- CaPb2Te3 [Immm, #71]: DFT (LDA) m_e* 0.15 m0
- Sr2TiPtO6 [I4/m, #87]: DFT-PBEsol (remark: doubtful) m_e* 0.40 m0
- ScNbO4 [C2/m, #12]: DFT-r2SCAN m_e* 1.03 m0
- WMoSSe3 [Pm], sheet, 2 layers: r2SCAN+D3(BJ) m_e* 0.45 m0
- Cs2LaBiSe4 [P2/m, #10]: DFT-r2SCAN m_e* 0.35 m0
- Rb2CaZn2S4 [C2/m, #12]: DFT-PBEsol m_e* 0.27 m0
- Sc2CF2 [P-3m1, #164]: r2SCAN+rVV10 m_e* 0.65 m0
- HfS2 [R-3m, #166], atomically thin sheet, 3 monolayers: r2SCAN+rVV10 m_e* 0.44 m0
- Ca2MgO3 [P-3m1, #164]: DFT (LDA) m_e* 0.65 m0
- Sr2HfTe4 [Pbam, #55]: DFT (LDA) m_e* 0.39 m0
- AgPbI3 [Cmc21, #36]: DFT (LDA) m_e* 0.48 m0
- SnGeO3 [P21/c, #14], atomically thin sheet, 2 monolayers: rVV10 m_e* 0.71 m0
- Cs2PtHgBr6 [I4/mmm, #139]: DFT-r2SCAN m_e* 0.31 m0
- Rb3LuF6 [C2/m]: DFT-r2SCAN m_e* 0.53 m0
- GeI2 [P63mc, #186], atomically thin sheet, 1-layer slab: DFT (LDA) m_e* 0.20 m0
- In2Si2Te5S, atomically thin sheet: DFT-HSE06 m_e* 0.36 m0
- RbKAuAs [Ama2, #40]: DFT-PBEsol m_e* 0.32 m0
- In2Al3GaTe5Se [Cm, #8]: rev-vdW-DF2 m_e* 0.19 m0
- Ba5Pb3O8 [I4mm, #107]: r2SCAN+D3(BJ) m_e* 2.30 m0
- FeAsSe [P21/c]: DFT-PBEsol m_e* 3.03 m0
- PH4Br [P4/nmm, #129], atomically thin sheet, 2 monolayers: TASK m_e* 0.92 m0
- ZrW2O8 [C2/m, #12]: rev-vdW-DF2 m_e* 0.81 m0
- Nb4Ir4Ga2BiSb [I-4, #82]: DFT-PBEsol (remark: doubtful) m_e* 0.24 m0
- HgZn2Te3 [Cc, #9]: DFT-PBEsol m_e* 0.04 m0
- Li2TeCl6 [P-31m, #162], atomically thin sheet, 3 monolayers: r2SCAN+D3(BJ)-ATM m_e* 1.04 m0
- Y6S3Te2Se4 [P1, #1]: rev-vdW-DF2 (remark: doubtful) m_e* 0.66 m0
- Ti3Pt2NiSi3 [P3m1, #156]: DFT-r2SCAN m_e* 1.93 m0
- Cs3ReO4 [I-42m]: DFT-r2SCAN (remark: doubtful) m_e* 1.93 m0
- La3ScLu4S12 [Pm, #6]: DFT-PBEsol m_e* 2.23 m0
- B2CS [I-42d, #122]: DFT-PBEsol m_e* 0.35 m0
- ordered Zn0.2Cd0.8Se [I-4, #82]: DFT-PBEsol m_e* 0.06 m0
- FrNaS [Cmcm, #63]: TASK m_e* 0.34 m0